When random vacancies on the Ta sublattice of SiTa2 (I4/mcm) (c = 6.2/100 per lattice site, or 9% relative to Ta sites only) is calculated with GGA-PBEsol, the minimum Si–Si nearest-neighbor distance is 2.39 Å, the minimum Si–Ta nearest-neighbor distance is 2.52 Å and the minimum Ta–Ta nearest-neighbor distance is 2.67 Å.
When chemical (antisite) disorder in SiTi (Pnma) (S_LRO = 0.75, versus 1 for the ordered crystal and 0 for random site occupancy) is calculated with GGA-PBEsol (remark: the lattice partly rebuilt itself on relaxing; a cell changed shape, which a film might not allow), the minimum Si–Si nearest-neighbor distance is 2.30 Å, the minimum Si–Ti nearest-neighbor distance is 2.37 Å and the minimum Ti–Ti nearest-neighbor distance is 2.46 Å.
We ran GGA-PBEsol on amorphous Ta48Si12N40 (melt-quenched) (remark: a learned potential made the glass) and found that its d_min(Si–Si) is 2.22 Å, its shortest Si–N nearest-neighbor distance is 1.77 Å, its shortest Si–Ta nearest-neighbor distance is 2.42 Å, its d_min(N–N) is 2.31 Å, its shortest N–Ta nearest-neighbor distance is 1.92 Å and its d_min(Ta–Ta) is 2.66 Å.
We ran GGA-PBEsol on random vacancies on the Si sublattice of SiZr2 (I4/mcm) (c = 6.2/100 per lattice site, or 19% relative to Si sites only) and found that its minimum Si–Si nearest-neighbor distance is 2.51 Å, its minimum Si–Zr nearest-neighbor distance is 2.72 Å and its minimum Zr–Zr nearest-neighbor distance is 2.83 Å.
When Ni randomly substituted for Si in Ni2Si (Pnma) (c = 6.2/100 per lattice site, or 19% relative to Si sites only) is calculated with GGA-PBEsol, the minimum Si–Si nearest-neighbor distance is 2.79 Å, the minimum Si–Ni nearest-neighbor distance is 2.24 Å and the minimum Ni–Ni nearest-neighbor distance is 2.33 Å.
We ran GGA-PBEsol on the amorphous phase of Co80Si20 (melt-quenched, begun with parallel moments) (remark: a learned potential made the glass) and found that its d_min(Si–Si) is 2.42 Å, its shortest Si–Co nearest-neighbor distance is 2.15 Å and its d_min(Co–Co) is 2.18 Å.
When Si randomly substituted for Mo in Mo3Si (Pm-3n) (c = 6.2/100 per lattice site, or 8% relative to Mo sites only) is calculated with GGA-PBEsol, the minimum Si–Si nearest-neighbor distance is 2.34 Å, the minimum Si–Mo nearest-neighbor distance is 2.35 Å and the minimum Mo–Mo nearest-neighbor distance is 2.39 Å.
When randomly placed Si atoms on Cu sites in Cu (Fm-3m) (5.8 per 100 lattice sites) is calculated with GGA-PBEsol, the minimum Si–Si nearest-neighbor distance is 2.66 Å, the minimum Si–Cu nearest-neighbor distance is 2.43 Å and the minimum Cu–Cu nearest-neighbor distance is 2.46 Å.